Formula; Space group; Method; Remark; Electron band mass [m₀]
YPb2NbO6; #12; MGGAC; -; 0.34
CsBe4P3; P4/mmm; DFT (PBEsol); -; 0.35
Rb2MgC2O6; #166; TPSS; -; 1.15
K2Li4BiAs; #25; MS2; -; 0.19
ordered SrTe0.75S0.25; #221; r2SCAN meta-GGA; -; 0.36
AlIn3S6; Cm; DFT (PBEsol); -; 0.29
BeZnS2; #156; DFT (PBEsol); -; 0.46
Sr4MgO5; #139; r2SCAN meta-GGA; -; 0.59
KRb3BrCl3F4; #38; DFT-LDA; -; 1.21
CaThIBr5; #1; rev-vdW-DF2; -; 1.58
NaBZrO4; #82; HISS; -; 0.68
CsMgAgTe2; #119; r2SCAN meta-GGA; -; 0.20
ordered In0.25Al0.75As0.5Sb0.5; #160; DFT (PBEsol); -; 0.05
SbAsO4; #88; DFT (PBEsol); -; 0.57
Rb3K2AgO2Te; #115; AM05; -; 0.50
BeHg3Te4; P3m1; MGGAC; -; 0.10
GdLiO2; #166; HSE06 hybrid DFT; -; 0.48
Pb3Sn2ZnTe6; C2/m; r2SCAN meta-GGA; doubtful; 0.19
CsGaAsH; #156; r2SCAN meta-GGA; -; 0.10
Cs3RbS2; P-4m2; r2SCAN meta-GGA; -; 0.36
MgZnCdO3; #1; MVS; -; 0.25
K2LiNbO4; I-4; MVS; -; 0.81
Al2CO; R-3m; DFT (PBEsol); -; 0.28
ScYAl2N4; #10; mBJ; -; 0.45
ordered Hg0.5Zn0.5S; #122; r2SCAN+D3(BJ)-ATM; -; 0.12
Sc2O2S; P-3m1; DFT-LDA; -; 0.80
Ti3S2O4; #12; rVV10; doubtful; 2.04
Cs3KAu2P2; Pm; optB88-vdW; doubtful; 0.42
ordered CsK1.5Na0.5H2Br; #38; r2SCAN+D4; -; 0.56
Ba4CuAuO4Cl2; #12; PBEsol+D3(BJ); -; 0.90
Al3NPAs; Imm2; revTPSS; -; 0.18
ordered ZnS0.25Se0.25Te0.5; #156; r2SCAN+D3(BJ); -; 0.16